Calculated properties

Calculations on TiFe8O14 (R3) with r2SCAN+U yield a magnetic moment of 0.3 μB/atom. Calculations on an interstitial N atom in La5Si4 (P4_12_12) with r²SCAN yield a binding energy of one added N atom of 2.38 eV, a volume that one added N atom takes up of -4.2 Å³ and a change of the cell's net moment with one N atom added of -1.65 μB.